Simulation summary

| Compound | Case | Functional | Remark | E(segregated) − E(most stable site in bulk NiSi) [eV] |
|---|---|---|---|---|
| MnP-type NiSi (2 -3 5)/(-1 0 -1) asymmetric 104° grain boundary doped with interstitial oxygen | site at rank 141 of 156 in descending stability according to a machine-learned interatomic potential, solute atoms per area 0.79 nm⁻² | r²SCAN | not checked against measurements; may depend on the cell's size | -0.09 |